First-principles data

crystal, space group, system, functional, remark, result
trigonal ordered InTe0.5Se0.25S0.25, #156, "-1.5% biaxial strain in the (0001) plane, other dimensions held", PBE+D3(BJ), -, average nearest-neighbor distance 2.704 Å; shortest Te nearest-neighbour distance 2.792 Å; longest Te–X distance (X = first-shell neighbor) 2.797 Å
CoCu, Pmmn, on the lattice of PtCu, GGA-PBEsol, doubtful, average nearest-neighbor distance 2.531 Å
stishovite (SiO2), P42/mnm, +2.4% shear strain between [100] and [001], LDA, -, average nearest-neighbor distance 1.749 Å; shortest O nearest-neighbour distance 1.749 Å; longest O–X distance (X = first-shell neighbor) 1.798 Å
zirconium disulfide, -, "2D sheet, on the lattice of SnS2", GGA-PBEsol, -, average nearest-neighbor distance 2.552 Å; thickness t measured between outermost atomic centres 2.888 Å; average distance from the Zr site to its 6 nearest neighbors 2.552 Å
ZrTi2O6, C2, "+1.5% biaxial strain in the (100) plane, other dimensions held", GGA-PBEsol, -, average nearest-neighbor distance 1.830 Å; shortest Zr nearest-neighbour distance 1.959 Å; longest Zr–X distance (X = first-shell neighbor) 1.964 Å
chromium oxybromide, -, 2D sheet, GGA-PBEsol, -, average nearest-neighbor distance 2.126 Å; thickness t measured between outermost atomic centres 5.316 Å; a 3.254 Å; b lattice parameter 3.832 Å; average distance from the Br site to its 2 nearest neighbors 2.450 Å
tetragonal ordered SnSe0.5S0.5, #123, on the lattice of Pb2SeS, GGA-PBEsol, -, average nearest-neighbor distance 2.999 Å; average distance from the Sn site to its 6 nearest neighbors 3.001 Å
tetragonal WO3, P4/ncc, -, r²SCAN, doubtful, average nearest-neighbor distance 1.817 Å; min. NN distance for W 1.739 Å
rhombohedral rubidium neodymium telluride RbNdTe2, #166, on the lattice of KNdTe2, GGA-PBEsol, -, average nearest-neighbor distance 3.219 Å; average distance from the Rb site to its 6 nearest neighbors 3.530 Å
hexagonal LiHg3 intermetallic, #194, "+3.6% biaxial strain in the (0001) plane, other dimensions held", GGA-PBEsol, -, average nearest-neighbor distance 3.004 Å; shortest Li nearest-neighbour distance 3.004 Å; longest Li–X distance (X = first-shell neighbor) 3.234 Å
rhombohedral FeF3, R-3c, "+3% biaxial strain in the (0001) plane, other dimensions held", GGA-PBE, -, average nearest-neighbor distance 1.964 Å; shortest Fe nearest-neighbour distance 1.964 Å; longest Fe–X distance (X = first-shell neighbor) 1.964 Å
Cd3Zn3S4Se2, P3m1, "-3% biaxial strain in the (0001) plane, other dimensions held", GGA-PBE, -, average nearest-neighbor distance 2.410 Å; shortest Zn nearest-neighbour distance 2.317 Å; longest Zn–X distance (X = first-shell neighbor) 2.441 Å
trigonal Rb3As5O9, #157, on the lattice of Cs3As5O9, GGA-PBE, -, average nearest-neighbor distance 1.961 Å; average distance from the Rb site to its 7 nearest neighbors 3.225 Å
orthorhombic PbSiGe2, #25, on the lattice of SnSiGe2, GGA-PBE, -, average nearest-neighbor distance 2.505 Å; average distance from the Pb site to its 4 nearest neighbors 2.671 Å
D022 VNi3, -, "+1% uniaxial strain along [001], other dimensions held", GGA-PBEsol, -, average nearest-neighbor distance 2.460 Å; shortest Ni nearest-neighbour distance 2.460 Å; longest Ni–X distance (X = first-shell neighbor) 2.500 Å
ordered NbSe1.5Te0.5, -, "2D sheet, +2% biaxial strain in its plane", GGA-PBE, -, average nearest-neighbor distance 2.652 Å; thickness t measured between outermost atomic centres 3.539 Å; shortest Se nearest-neighbour distance 2.607 Å; longest Se–X distance (X = first-shell neighbor) 2.650 Å